Calculated properties

Compound & Space group & Case & Theory & Remark & Result \\
\hline
In5As2Sb3 & Imm2, No. 44 & - & BEEF-vdW & without LO-TO splitting & highest zone-center phonon 194 cm⁻¹ \\
Cu2Ga2TeSe3 & C2, No. 5 & - & DFT (PBEsol) & - & volume 22.8 Å³ per atom \\
Mg3ZnO4 & Imm2, No. 44 & at p = 4 GPa & r2SCAN meta-GGA & - & lattice constant a 3.447 Å; lattice constant b 8.387 Å; lattice constant c 5.954 Å; density 3.903 g/cm³; mean distance to the nearest neighbour 1.985 Å; shortest distance from Zn to its first shell of neighbours 1.983 Å \\
Ca2TeH2 & I4/mmm & - & PET-MAD-S 1.6 (machine-learned potential) & - & bulk modulus 42 GPa \\
Ca2Pd3Zn & R-3m & - & r²SCAN+SOC & - & volume 18.6 Å³ per atom \\
In2GaTeSe2 & P3m1, No. 156 & +0.8% [11-20] uniaxial strain & PET-OMAD-S+D3(BJ) (machine-learned potential) & - & volume 27.6 Å³ per atom \\
K2BeGeTe4 & I-4, No. 82 & (001) plane strained biaxially by +3% & rSCAN & - & energy relative to the unstrained cell 8.126 meV/atom; mean in-plane stress, positive in tension 1.276 GPa \\
La2CuAg & R3m, No. 160 & - & PET-OMat-S (machine-learned potential) & - & lowest optical phonon at the zone centre (negative if imaginary) 59.16 cm⁻¹ \\